- SiO2(0001) (α-quartz, 9.7 geminal silanols/nm²), C atom (in C12H33N4Zr; bonded to 3 H and N; one of 4 alike) of reacted Zr(NEtMe)4 (turned into C12H33N4Zr (with H from the slab, on O)), adsorbed at an areal density of 0.70/nm²: PBEsol ΔSCF on r2SCAN+rVV10 geometries (remark: not checked against measurements; other products may be lower) C 1s binding energy minus that of C bonded to 3 H and N in gas-phase Zr(NEtMe)4 -0.05 eV